Simulation summary

formula, system, functional, remark, segregation energy from the ninth atomic layer to the second atomic layer (negative if favourable) [eV], segregation energy from the ninth atomic layer to the fourth atomic layer (under a dimer row) (negative if favourable) [eV], segregation energy from the ninth atomic layer to the sixth atomic layer (negative if favourable) [eV], "segregation energy from the ninth atomic layer to the top atomic layer, with that site's Cl gone to the gas as ½ Cl2 (negative if favourable) [eV]"
Cl-terminated Ge(001)-(2×1), "neutral S atom on Ge's site, 1.28 nm² cell", r2SCAN+rVV10, this method missed its lab check, -0.56, -0.07, -0.02, 0.13